DFT results

compound	symmetry	method	remark	energy of mixing from GaAl2P3 and InAl2P3 in the P3m1 structure [meV/atom]
trigonal Al4GaInP6	P3m1, no. 156	DFT-PBEsol	doubtful: the cell and its end members may not have kept one structure	3.878